First-principles data

When the (010) surface of zirconium disilicide in Cmcm (C49 structure, axes c < a < b, 22.3 Å slab, with a stepped cut in a cell of 3.67 × 7.37 Å, on one of the slab's two faces, for the Si atom 0.67 Å below the outermost atom) is calculated with DFT (r2SCAN), the partial charge from Bader analysis is -0.48 e and the minimum Si-Si distance is 2.295 Å.
We ran DFT (r2SCAN) on the (111) surface of strontia in Fm-3m (Sr atom 2.16 Å beneath the outermost atom on one side of a stepped slab, thickness 17.9 Å, in-plane cell 7.30 Å × 7.30 Å, cell angle 60°) (remark: may depend on the slab's thickness) and found that its partial charge from Bader analysis is 1.57 e and its closest Sr-O contact is 2.469 Å.
When the (10-10) surface of hafnium diboride in P6/mmm (AlB2-type, stepped cut, 16.3 Å slab, 4.69 × 4.69 Å cell with a 96° angle, one face, B 2.39 Å deeper than the outermost atom) is calculated with DFT (r2SCAN) (remark: r2SCAN probably overstates the clean faces' magnetism), the partial charge from Bader analysis is -0.75 e and the minimum B-B distance is 1.765 Å.
We ran DFT (r2SCAN) on the (110) surface of HfC in Fm-3m (16.4 Å slab, with a stepped cut in a cell of 4.64 × 6.56 Å, for the Hf atom 1.55 Å below the outermost atom) and found that its partial charge from Bader analysis is 1.94 e and its closest Hf-C contact is 2.189 Å.
We ran DFT (r2SCAN) on the (111) surface of boron phosphide in F-43m (slab thickness 18.3 Å, cut between planes spaced 1.96 Å, one surface B-terminated and the opposite P-terminated, 3.21 Å × 5.55 Å reconstructed cell, P site 0.91 Å beneath the outermost atom of the B-terminated side) (remark: may depend on the slab's thickness) and found that its partial charge from Bader analysis is -0.64 e and its closest P-B contact is 1.912 Å.
When the (10-10) surface of molybdenum monocarbide in P-6m2 (WC-type structure, 17.7 Å thick slab, stepped surface, 5.64 × 5.82 Å cell, one of the two faces, C atom 0.03 Å below the topmost atom) is calculated with DFT (r2SCAN), the partial charge from Bader analysis is -1.23 e and the closest C-Mo contact is 2.122 Å.
When the (001) surface of nickel germanide in Pnma (MnP-type structure, axes b < a < c, 17.4 Å slab, cut between atomic planes 1.00 Å apart, with Ge outermost on both sides, reconstructed in a cell of 5.31 × 6.91 Å, for the outermost Ge atom) is calculated with DFT (r2SCAN), the partial charge from Bader analysis is 0.16 e and the closest Ge-Ni contact is 2.379 Å.
When the (10-10) surface of AuSn intermetallic in P6_3/mmc (NiAs-type structure, 18.9 Å slab, cut between atomic planes 1.26 Å apart, with Sn outermost on both sides, reconstructed in a cell of 4.36 × 11.21 Å, for the Au atom 1.14 Å below the outermost atom) is calculated with DFT (r2SCAN), the partial charge from Bader analysis is -0.68 e and the closest Au-Sn contact is 2.786 Å.